DFT results

compound	space group	case	theory	remark	result
quartz (silicon(IV) oxide)	P3$_2$21, no. 154	H-vacancy pair (H$_{i}$–V$_{Si}$), charge 0, spin 1/2, about C1 symmetry, nucleus: Si with 4 O at 1.60 to 1.61 Å, 4.09 Å from the atom with the most spin	r2SCAN on HSE06 geometries	-	site spin magnetisation (Voronoi-cell integration) 0.000 electrons
β-Si3N4	P63/m	Ir on Si's site, net spin 0 μB at charge -3 and 1 μB at charge -4	HSE06 + one-dimensional multiphonon theory	an unsure charge correction; other routes probably dominate; the repulsion is overstated; such values missed their lab check badly, and real capture can be far faster	direct multiphonon electron capture cross-section at room temperature, charge state -3 3.2e-23 cm²; direct multiphonon electron capture cross-section at 450 K, charge state -3 3e-22 cm²; direct multiphonon rate coefficient for electron capture at room temperature into the defect with initial charge q = -3 4.4e-16 cm³/s; thermal activation energy of σ$_n$ near 300 K, electron capture at q = -3 0.16 eV
the reaction NHNH* → NHN* + H* on W(110)	-	-	non-spin-polarized r2SCAN+rVV10//rev-vdW-DF2 in VASP	the same calculation in rev-vdW-DF2 missed its lab check; these minima needn't be the lowest	forward energy barrier measured from the nearest reactant-side minimum along the reaction path 1.191 eV; reverse barrier height measured from the first local minimum past the saddle point 1.713 eV
polar orthorhombic (Pca21) ZrO2 with Y on 6.25% of the cation sites, Ga on 6.25% of the cation sites and compensating vacancies on 3.12% of the O sites	-	stress-free, one quasi-random Zr28Y2Ga2O62 cell	DFT-PBEsol	not checked against measurements	unit-cell dimension a 5.240 Å; lattice constant b 5.073 Å; lattice constant c 5.084 Å
Ru (elemental ruthenium)	P6$_3$/mmc, no. 194	zirconium on the ruthenium sublattice at the γ$_{us}$ configuration for (0001) slip by 1/3[1$\bar{1}$00]	PBEsol on r2SCAN geometries	not checked against measurements; the reference site may not be converged	E$_{seg}$ at the site nearest the fault plane, negative for binding -0.705 eV
an isolated pair of neutral Ar and Ta atoms	-	lowest electronic state found, classical scattering by the repulsive part of the potential, by centre-of-mass energy	scalar-relativistic MP2	not checked against measurements	diffusion cross section at 100 eV 4.28 Å²; diffusion cross section at 300 eV 2.60 Å²; diffusion cross section at 1000 eV 1.39 Å²; diffusion cross section at 3000 eV 0.718 Å²
gaseous FeCpH(CO)⁻	-	doublet, anion of: carbonyl(cyclopentadienyl)hydridoiron	ωB97X-D3(BJ)	-	q$_{Hirshfeld}$(Fe) -0.10 e; net Hirshfeld charge on the C₅H₅ ligand -0.40 e; charge from Hirshfeld population analysis on the lone H bound to the central Fe -0.16 e; sum of Hirshfeld atomic charges over the CO ligand -0.33 e; Fe Hirshfeld spin population 1.13; Hirshfeld spin population on the Cp ligand 0.02
Si (elemental silicon)	-	C-As pair (C$_{i}$–As$_{Si}$), net magnetization 0 μB (q = +1), 1 μB (q = 0), metastable geometry for q = 0	DFT-r2SCAN	-	ΔQ (+1/0) 1.46 amu^½ Å; maximum atomic displacement between charge states +1 and 0 0.24 Å